Relaxed structures from a DFT study of interstitial Cu at the threading edge (a-type) dislocation in GaN (P63mc)

They can include metastable forms and reference structures, such as a clean host or a free molecule. Learned potentials proposed many of the starting structures, and made any amorphous part.

The defect in the dipole's cell (CuGa340N340, net moment 1 μB), relaxed in r2SCAN:
681
Lattice="27.1075 0 -0.0001 1.6682 27.6389 -0.0003 0 0 10.3674" pbc="T T T"
Ga 16.176 0.216 0.001
Ga 19.537 0.17 0.003
Ga 22.934 0.296 0.002
Ga 12.754 0.444 0.004
Ga 26.326 0.457 0.001
Ga 2.605 0.614 0
Ga 5.982 0.723 0.001
Ga 9.345 0.658 0.003
Ga 17.879 2.906 0
Ga 21.194 2.917 -0.001
Ga 14.546 3.006 0
Ga 11.139 3.225 0.001
Ga 7.68 3.455 0
Ga 18.023 8.397 -0.001
Ga 14.922 8.493 0.001
Ga 11.891 8.684 0.001
Ga 16.545 11.235 0
Ga 13.541 11.423 -0.001
Ga 13.668 17.156 -0.001
Ga 10.646 17.333 0.001
Ga 7.578 17.406 0
Ga 15.298 19.885 -0.001
Ga 2.898 20.101 -0.001
Ga 12.249 20.063 0.003
Ga 6.023 20.168 0
Ga 9.149 20.157 0.002
Ga 14.066 22.739 -0.001
Ga 7.618 22.917 0
Ga 10.84 22.871 0.001
Ga 19.515 25.02 0.007
Ga 23.01 25.182 0.007
Ga 16.017 25.305 0.007
Ga 26.417 25.374 -0.001
Ga 2.664 25.521 -0.001
Ga 12.622 25.521 0.003
Ga 5.991 25.625 0
Ga 9.297 25.629 0.002
N 18.02 8.4 1.948
N 21.153 8.39 1.946
N 14.917 8.503 1.948
N 24.289 8.469 1.945
N 27.391 8.629 1.941
N 11.888 8.704 1.943
N 3.292 8.852 1.928
N 9.051 9.103 1.901
N 6.109 9.221 1.883
N 16.55 11.242 1.939
N 19.602 11.165 1.938
N 22.667 11.206 1.937
N 13.553 11.444 1.94
N 25.706 11.361 1.937
N 1.594 11.582 1.934
N 10.626 11.746 1.928
N 4.534 11.853 1.918
N 7.599 11.921 1.919
N 21.12 13.939 1.926
N 18.084 13.961 1.928
N 24.131 14.089 1.929
N 15.105 14.181 1.937
N 27.112 14.325 1.935
N 12.147 14.45 1.937
N 2.99 14.545 1.931
N 9.124 14.622 1.933
N 6.046 14.652 1.931
N 19.581 16.632 1.904
N 22.583 16.783 1.915
N 16.633 16.893 1.931
N 25.536 17.069 1.933
N 13.678 17.179 1.94
N 1.435 17.265 1.936
N 10.654 17.349 1.941
N 4.493 17.387 1.938
N 7.58 17.417 1.94
N 20.974 19.311 1.857
N 18.178 19.548 1.908
N 23.886 19.808 1.927
N 15.276 19.905 1.94
N 26.917 19.979 1.937
N 2.898 20.106 1.943
N 12.241 20.076 1.945
N 6.022 20.172 1.945
N 9.147 20.163 1.946
N 21.926 22.602 1.908
N 25.059 22.628 1.944
N 28.272 22.766 1.949
N 16.178 0.192 1.973
N 19.536 0.151 1.973
N 22.945 0.284 1.964
N 12.758 0.411 1.971
N 26.33 0.427 1.961
N 2.605 0.584 1.963
N 9.347 0.635 1.972
N 5.984 0.702 1.97
N 17.876 2.889 1.964
N 21.191 2.897 1.963
N 14.546 2.981 1.967
N 24.548 3.008 1.959
N 0.813 3.151 1.96
N 11.142 3.193 1.971
N 4.225 3.327 1.966
N 7.682 3.444 1.981
N 19.547 5.616 1.957
N 16.29 5.659 1.96
N 22.808 5.655 1.956
N 12.996 5.79 1.965
N 26.102 5.771 1.955
N 2.325 5.936 1.958
N 9.598 6.061 1.976
N 5.748 6.21 1.968
N 17.301 22.507 1.953
N 14.055 22.737 1.955
N 4.393 22.872 1.952
N 7.617 22.91 1.954
N 10.835 22.865 1.955
N 19.523 25.007 1.987
N 23.039 25.217 1.97
N 16.018 25.273 1.974
N 26.427 25.352 1.959
N 2.667 25.497 1.958
N 12.621 25.499 1.966
N 5.991 25.606 1.961
N 9.296 25.612 1.964
Cu 20.958 21.102 2.131
Ga 19.531 2.008 2.593
Ga 16.197 2.052 2.594
Ga 22.897 2.116 2.592
Ga 12.804 2.254 2.597
Ga 26.268 2.256 2.593
Ga 2.554 2.421 2.594
Ga 9.374 2.49 2.6
Ga 5.969 2.56 2.598
Ga 17.907 4.733 2.593
Ga 21.184 4.741 2.591
Ga 14.615 4.825 2.594
Ga 24.484 4.841 2.59
Ga 0.702 4.981 2.59
Ga 11.246 5.029 2.6
Ga 4.104 5.164 2.594
Ga 7.725 5.3 2.638
Ga 16.433 7.498 2.595
Ga 19.582 7.457 2.592
Ga 22.744 7.494 2.591
Ga 13.323 7.619 2.597
Ga 25.897 7.603 2.59
Ga 1.887 7.75 2.59
Ga 10.292 7.832 2.6
Ga 4.873 7.955 2.589
Ga 18.054 10.234 2.592
Ga 21.146 10.224 2.59
Ga 14.991 10.34 2.594
Ga 24.231 10.305 2.59
Ga 11.988 10.547 2.592
Ga 27.276 10.466 2.588
Ga 3.16 10.682 2.585
Ga 9.068 10.907 2.592
Ga 6.078 10.995 2.585
Ga 19.597 12.986 2.586
Ga 22.664 13.03 2.585
Ga 16.539 13.067 2.59
Ga 25.688 13.195 2.585
Ga 13.547 13.284 2.59
Ga 1.566 13.419 2.585
Ga 10.59 13.564 2.592
Ga 4.543 13.656 2.588
Ga 7.578 13.717 2.59
Ga 21.118 15.746 2.577
Ga 18.048 15.764 2.583
Ga 24.135 15.912 2.577
Ga 15.076 16.012 2.59
Ga 27.101 16.164 2.584
Ga 12.118 16.279 2.592
Ga 2.995 16.366 2.588
Ga 9.101 16.439 2.592
Ga 6.043 16.467 2.591
Ga 19.54 18.4 2.572
Ga 22.545 18.592 2.562
Ga 16.625 18.709 2.592
Ga 25.464 18.909 2.58
Ga 13.705 19.016 2.594
Ga 1.389 19.095 2.587
Ga 4.476 19.213 2.589
Ga 7.581 19.242 2.591
Ga 10.67 19.177 2.593
Ga 23.539 21.629 2.579
Ga 15.572 21.719 2.594
Ga 26.71 21.801 2.581
Ga 2.807 21.934 2.586
Ga 12.403 21.902 2.591
Ga 6.012 22.002 2.589
Ga 9.211 21.993 2.59
Ga 17.676 24.312 2.603
Ga 21.36 24.283 2.594
Ga 24.784 24.445 2.582
Ga 14.255 24.56 2.594
Ga 28.141 24.59 2.587
Ga 4.352 24.704 2.589
Ga 7.641 24.745 2.591
Ga 10.927 24.698 2.592
Ga 19.519 26.903 2.593
Ga 22.949 27.037 2.589
Ga 16.087 27.115 2.596
Ga 26.343 27.178 2.591
Ga 2.616 27.328 2.591
Ga 12.675 27.34 2.595
Ga 5.983 27.448 2.592
Ga 9.318 27.456 2.594
Ga 7.544 8.407 2.718
Ga 18.532 21.246 2.694
N 21.185 4.756 4.549
N 24.479 4.859 4.546
N 0.693 5.001 4.547
N 16.439 7.495 4.54
N 19.583 7.457 4.54
N 22.741 7.496 4.538
N 13.336 7.61 4.537
N 25.885 7.6 4.533
N 1.861 7.738 4.527
N 10.315 7.809 4.529
N 4.83 7.927 4.514
N 7.529 8.12 4.52
N 18.05 10.225 4.534
N 21.146 10.216 4.532
N 14.983 10.324 4.534
N 24.235 10.293 4.531
N 27.28 10.448 4.528
N 11.975 10.525 4.532
N 3.164 10.664 4.522
N 9.047 10.858 4.512
N 6.087 10.959 4.5
N 19.592 12.976 4.525
N 22.671 13.017 4.523
N 16.526 13.053 4.528
N 25.701 13.176 4.525
N 13.528 13.261 4.531
N 1.581 13.398 4.526
N 10.57 13.536 4.525
N 4.555 13.634 4.518
N 7.573 13.695 4.518
N 21.122 15.732 4.51
N 18.041 15.76 4.514
N 24.149 15.895 4.514
N 15.063 15.994 4.528
N 27.113 16.142 4.526
N 3.006 16.349 4.527
N 12.104 16.257 4.531
N 9.093 16.422 4.529
N 6.045 16.453 4.528
N 19.568 18.415 4.48
N 22.554 18.584 4.484
N 16.652 18.702 4.521
N 25.46 18.889 4.522
N 13.712 18.997 4.537
N 1.389 19.082 4.532
N 4.477 19.205 4.535
N 7.582 19.234 4.536
N 10.671 19.165 4.537
N 18.712 21.318 4.548
N 23.449 21.594 4.533
N 26.679 21.797 4.541
N 2.797 21.937 4.544
N 12.412 21.901 4.548
N 6.011 22.005 4.545
N 9.215 21.995 4.546
N 28.133 24.607 4.55
N 19.534 2.028 4.559
N 16.195 2.074 4.561
N 22.894 2.139 4.553
N 12.801 2.286 4.562
N 26.264 2.285 4.552
N 2.553 2.45 4.557
N 9.371 2.513 4.569
N 5.97 2.581 4.567
N 17.91 4.747 4.551
N 14.619 4.843 4.555
N 11.247 5.055 4.563
N 4.097 5.189 4.556
N 7.708 5.313 4.592
N 15.607 21.721 4.553
N 17.681 24.344 4.571
N 21.329 24.253 4.56
N 24.77 24.451 4.553
N 14.26 24.579 4.56
N 4.351 24.721 4.551
N 10.931 24.713 4.555
N 7.643 24.759 4.552
N 19.52 26.919 4.57
N 16.084 27.149 4.563
N 22.937 27.054 4.558
N 26.337 27.204 4.554
N 2.615 27.355 4.554
N 12.673 27.366 4.562
N 5.984 27.47 4.557
N 9.318 27.477 4.56
Ga 16.173 0.221 5.188
Ga 19.536 0.178 5.188
Ga 22.941 0.309 5.19
Ga 12.754 0.444 5.188
Ga 26.327 0.457 5.185
Ga 2.605 0.614 5.184
Ga 5.982 0.722 5.185
Ga 9.345 0.657 5.186
Ga 17.878 2.908 5.184
Ga 21.194 2.92 5.183
Ga 14.544 3.007 5.184
Ga 24.545 3.033 5.182
Ga 0.81 3.181 5.181
Ga 11.139 3.224 5.185
Ga 4.224 3.362 5.18
Ga 7.679 3.454 5.184
Ga 19.55 5.626 5.181
Ga 16.295 5.668 5.181
Ga 22.808 5.667 5.179
Ga 13.001 5.801 5.178
Ga 26.096 5.783 5.176
Ga 2.318 5.948 5.168
Ga 9.594 6.078 5.173
Ga 5.76 6.253 5.163
Ga 18.022 8.396 5.183
Ga 21.154 8.388 5.181
Ga 14.921 8.492 5.185
Ga 24.287 8.464 5.179
Ga 27.383 8.615 5.179
Ga 11.891 8.684 5.185
Ga 3.279 8.83 5.175
Ga 9.01 9.046 5.17
Ga 6.123 9.169 5.156
Ga 16.543 11.23 5.185
Ga 19.601 11.156 5.182
Ga 22.672 11.196 5.181
Ga 25.713 11.344 5.179
Ga 13.541 11.423 5.183
Ga 1.6 11.561 5.176
Ga 10.601 11.716 5.178
Ga 4.547 11.826 5.174
Ga 7.592 11.896 5.176
Ga 21.123 13.927 5.179
Ga 18.077 13.954 5.184
Ga 24.143 14.072 5.179
Ga 15.088 14.162 5.182
Ga 27.126 14.302 5.177
Ga 12.126 14.425 5.182
Ga 3.004 14.524 5.179
Ga 6.048 14.636 5.18
Ga 9.111 14.604 5.181
Ga 19.584 16.633 5.184
Ga 22.594 16.758 5.179
Ga 16.626 16.884 5.18
Ga 25.548 17.046 5.176
Ga 1.444 17.247 5.181
Ga 13.666 17.156 5.184
Ga 10.645 17.333 5.185
Ga 4.497 17.375 5.182
Ga 7.577 17.406 5.183
Ga 18.227 19.588 5.165
Ga 23.878 19.772 5.185
Ga 15.299 19.885 5.186
Ga 26.908 19.963 5.183
Ga 2.895 20.1 5.183
Ga 12.25 20.063 5.187
Ga 6.022 20.168 5.184
Ga 9.149 20.157 5.186
Ga 17.361 22.499 5.175
Ga 25.021 22.625 5.196
Ga 14.072 22.738 5.181
Ga 28.254 22.773 5.184
Ga 4.388 22.881 5.183
Ga 7.618 22.917 5.184
Ga 10.841 22.871 5.185
Ga 19.502 25.04 5.203
Ga 23.034 25.232 5.204
Ga 16.017 25.305 5.191
Ga 26.419 25.374 5.187
Ga 2.664 25.52 5.184
Ga 12.623 25.52 5.187
Ga 5.991 25.624 5.184
Ga 9.297 25.629 5.185
Ga 21.012 19.245 5.3
Ga 21.909 22.554 5.285
N 26.327 0.423 7.145
N 2.604 0.583 7.147
N 17.877 2.887 7.148
N 21.191 2.895 7.147
N 24.545 3.005 7.144
N 0.812 3.15 7.144
N 4.224 3.326 7.15
N 19.547 5.616 7.141
N 16.29 5.659 7.144
N 22.808 5.655 7.14
N 12.996 5.791 7.149
N 26.101 5.77 7.139
N 2.325 5.936 7.142
N 18.021 8.402 7.132
N 21.153 8.392 7.13
N 14.919 8.505 7.132
N 24.288 8.47 7.129
N 27.39 8.63 7.125
N 11.888 8.705 7.127
N 3.292 8.851 7.112
N 9.051 9.103 7.085
N 6.109 9.221 7.067
N 16.553 11.249 7.124
N 19.603 11.17 7.122
N 22.667 11.21 7.121
N 13.554 11.446 7.124
N 25.705 11.363 7.121
N 1.594 11.582 7.117
N 10.626 11.747 7.112
N 4.534 11.852 7.102
N 7.599 11.921 7.103
N 21.12 13.949 7.11
N 18.091 13.979 7.115
N 24.13 14.096 7.115
N 15.107 14.184 7.12
N 27.113 14.324 7.118
N 2.991 14.545 7.115
N 12.148 14.45 7.12
N 9.125 14.622 7.117
N 6.046 14.652 7.115
N 19.595 16.677 7.097
N 22.584 16.804 7.102
N 16.638 16.898 7.113
N 25.54 17.067 7.116
N 13.681 17.179 7.124
N 1.437 17.264 7.12
N 10.656 17.349 7.124
N 4.494 17.387 7.122
N 7.581 17.417 7.123
N 21.016 19.519 7.091
N 18.196 19.56 7.08
N 23.906 19.799 7.104
N 15.288 19.903 7.126
N 26.921 19.976 7.121
N 2.9 20.106 7.126
N 12.246 20.075 7.129
N 6.023 20.171 7.129
N 9.148 20.163 7.13
N 17.306 22.512 7.131
N 21.823 22.458 7.111
N 25.024 22.605 7.136
N 14.055 22.737 7.137
N 28.262 22.761 7.133
N 4.39 22.871 7.136
N 7.616 22.909 7.138
N 10.836 22.865 7.139
N 26.421 25.343 7.144
N 2.665 25.494 7.142
N 12.621 25.498 7.15
N 5.99 25.605 7.144
N 9.296 25.611 7.147
N 19.535 0.147 7.156
N 16.18 0.188 7.158
N 22.939 0.276 7.15
N 12.758 0.41 7.154
N 9.347 0.635 7.155
N 5.984 0.702 7.154
N 14.547 2.98 7.151
N 11.142 3.193 7.154
N 7.682 3.444 7.165
N 9.598 6.061 7.16
N 5.748 6.21 7.152
N 19.514 24.994 7.173
N 23.028 25.194 7.16
N 16.016 25.272 7.157
Ga 22.525 18.643 7.748
Ga 23.429 21.593 7.738
Ga 16.199 2.049 7.778
Ga 19.531 2.003 7.777
Ga 22.894 2.11 7.777
Ga 12.804 2.254 7.781
Ga 26.266 2.254 7.777
Ga 2.553 2.42 7.778
Ga 9.374 2.49 7.784
Ga 5.969 2.56 7.782
Ga 17.908 4.732 7.777
Ga 21.184 4.739 7.775
Ga 14.616 4.824 7.778
Ga 24.482 4.839 7.774
Ga 0.702 4.98 7.773
Ga 11.247 5.029 7.784
Ga 4.104 5.163 7.777
Ga 7.725 5.3 7.822
Ga 16.434 7.499 7.778
Ga 19.582 7.457 7.776
Ga 22.744 7.495 7.775
Ga 13.324 7.62 7.78
Ga 25.896 7.603 7.774
Ga 1.886 7.75 7.774
Ga 10.292 7.833 7.783
Ga 4.873 7.955 7.772
Ga 18.055 10.237 7.776
Ga 21.146 10.226 7.774
Ga 14.993 10.343 7.778
Ga 24.23 10.306 7.774
Ga 11.989 10.548 7.776
Ga 27.276 10.467 7.772
Ga 3.16 10.681 7.768
Ga 9.068 10.907 7.775
Ga 6.079 10.995 7.769
Ga 19.599 12.993 7.771
Ga 22.662 13.036 7.77
Ga 16.545 13.076 7.775
Ga 25.686 13.198 7.77
Ga 13.55 13.285 7.774
Ga 1.567 13.418 7.769
Ga 10.591 13.565 7.775
Ga 4.544 13.655 7.772
Ga 7.579 13.717 7.774
Ga 18.065 15.791 7.773
Ga 21.122 15.761 7.763
Ga 24.13 15.924 7.767
Ga 15.082 16.015 7.773
Ga 27.101 16.163 7.768
Ga 12.121 16.28 7.776
Ga 2.996 16.366 7.772
Ga 9.102 16.439 7.776
Ga 6.044 16.467 7.774
Ga 19.618 18.482 7.751
Ga 16.647 18.71 7.775
Ga 25.466 18.907 7.767
Ga 13.712 19.016 7.777
Ga 1.391 19.095 7.771
Ga 4.477 19.213 7.773
Ga 7.583 19.242 7.775
Ga 10.673 19.177 7.777
Ga 15.57 21.721 7.778
Ga 26.688 21.796 7.764
Ga 2.801 21.933 7.769
Ga 12.403 21.902 7.774
Ga 6.011 22.002 7.772
Ga 9.211 21.993 7.774
Ga 21.348 24.176 7.773
Ga 17.676 24.315 7.789
Ga 24.774 24.423 7.768
Ga 14.255 24.561 7.778
Ga 28.136 24.586 7.771
Ga 4.351 24.703 7.772
Ga 7.641 24.745 7.774
Ga 10.927 24.698 7.776
Ga 19.526 26.889 7.779
Ga 22.94 27.016 7.781
Ga 16.088 27.114 7.779
Ga 26.338 27.17 7.775
Ga 2.615 27.326 7.775
Ga 12.675 27.339 7.779
Ga 5.982 27.447 7.776
Ga 9.318 27.456 7.778
Ga 7.544 8.408 7.902
Ga 18.497 21.233 7.879
N 19.534 2.023 9.743
N 16.197 2.071 9.745
N 22.891 2.131 9.737
N 12.801 2.286 9.746
N 26.263 2.284 9.735
N 2.552 2.451 9.741
N 17.911 4.745 9.735
N 14.619 4.842 9.738
N 21.185 4.754 9.733
N 24.478 4.857 9.73
N 0.692 5.001 9.731
N 11.247 5.056 9.747
N 4.097 5.189 9.74
N 16.44 7.496 9.724
N 19.583 7.457 9.723
N 22.741 7.496 9.721
N 13.337 7.61 9.721
N 25.884 7.599 9.717
N 1.86 7.738 9.71
N 10.315 7.809 9.713
N 4.83 7.927 9.698
N 7.529 8.12 9.703
N 18.051 10.226 9.717
N 21.146 10.217 9.716
N 14.985 10.326 9.718
N 24.234 10.294 9.714
N 27.278 10.449 9.712
N 11.975 10.525 9.716
N 3.164 10.664 9.706
N 9.048 10.858 9.696
N 6.087 10.958 9.683
N 19.595 12.98 9.708
N 22.669 13.02 9.707
N 16.532 13.06 9.712
N 25.698 13.178 9.709
N 13.529 13.261 9.714
N 1.58 13.397 9.71
N 10.571 13.536 9.709
N 4.555 13.634 9.702
N 7.573 13.695 9.702
N 21.124 15.74 9.693
N 18.057 15.779 9.702
N 24.139 15.904 9.703
N 15.066 15.993 9.712
N 27.113 16.14 9.711
N 3.007 16.348 9.711
N 12.105 16.257 9.715
N 9.094 16.422 9.713
N 6.046 16.452 9.711
N 19.601 18.461 9.661
N 22.553 18.601 9.673
N 16.652 18.7 9.704
N 25.474 18.883 9.71
N 13.711 18.996 9.719
N 1.395 19.081 9.717
N 4.479 19.205 9.719
N 7.583 19.234 9.72
N 10.671 19.165 9.721
N 18.673 21.316 9.712
N 23.51 21.591 9.702
N 15.594 21.722 9.736
N 26.695 21.798 9.725
N 2.802 21.938 9.726
N 12.408 21.901 9.732
N 6.013 22.005 9.728
N 9.214 21.995 9.73
N 21.32 24.188 9.743
N 24.772 24.452 9.738
N 14.259 24.58 9.744
N 28.134 24.609 9.734
N 4.352 24.721 9.734
N 10.93 24.713 9.739
N 7.643 24.759 9.736
N 22.93 27.028 9.746
N 16.084 27.148 9.747
N 26.336 27.203 9.737
N 2.615 27.356 9.737
N 12.672 27.367 9.745
N 5.984 27.471 9.741
N 9.318 27.478 9.743
N 9.371 2.514 9.753
N 5.97 2.581 9.751
N 7.708 5.313 9.776
N 17.677 24.343 9.758
N 19.523 26.908 9.755
Ga 5.76 6.253 10.347
Ga 6.123 9.169 10.34
Ga 21.021 19.525 10.32
Ga 21.79 22.358 10.336
Ga 24.543 3.03 10.365
Ga 0.81 3.181 10.364
Ga 4.224 3.362 10.364
Ga 19.55 5.626 10.364
Ga 16.296 5.668 10.365
Ga 22.807 5.667 10.362
Ga 13.002 5.801 10.362
Ga 26.095 5.782 10.359
Ga 2.317 5.948 10.352
Ga 9.594 6.078 10.357
Ga 21.154 8.389 10.364
Ga 24.287 8.465 10.363
Ga 27.382 8.615 10.362
Ga 3.278 8.83 10.359
Ga 9.01 9.046 10.353
Ga 19.601 11.159 10.365
Ga 22.671 11.199 10.363
Ga 25.712 11.346 10.362
Ga 1.599 11.56 10.36
Ga 10.602 11.716 10.362
Ga 4.547 11.826 10.358
Ga 7.592 11.896 10.359
Ga 21.123 13.937 10.361
Ga 18.084 13.968 10.363
Ga 24.138 14.08 10.359
Ga 15.09 14.162 10.366
Ga 27.125 14.301 10.36
Ga 12.127 14.425 10.365
Ga 3.004 14.524 10.362
Ga 6.048 14.636 10.363
Ga 9.112 14.604 10.365
Ga 19.606 16.683 10.352
Ga 22.578 16.796 10.352
Ga 16.63 16.883 10.364
Ga 25.546 17.044 10.358
Ga 1.444 17.246 10.363
Ga 4.497 17.375 10.366
Ga 18.227 19.579 10.354
Ga 23.89 19.777 10.35
Ga 26.915 19.965 10.363
Ga 17.344 22.5 10.362
Ga 25.025 22.624 10.353
Ga 28.261 22.774 10.363
Ga 4.391 22.881 10.366
